Simulation summary

[r²SCAN molecular dynamics] initially bare Cu(111), then modified (added I: 1.5 per nm²), recoil ejection of CuI from the surface, kick along the outward normal to the group CuI as a whole with ligands that it shared with its neighbours, which has 9 Cu-Cu and 2 I-Cu bonds to the surface and whose Cu lies 2.22 Å below the highest atom, 0.66 nm² cell at 0 K, one trajectory after a recoil of 5.343 eV: normal translational energy of CuI at t = 248.76 fs = 0.44 eV, normal translational energy of CuI at t = 337.05 fs = 0.23 eV